1. Ti_6 adsorbed on F-covered α-cristobalite SiO2(101) (4.9 F/nm²): r2SCAN+rVV10 (remark: this method missed its lab check; reactions weren't searched for, so a lower one may exist) energy of the configuration with broken surface bonds relative to the lowest-energy intact one -2.02 eV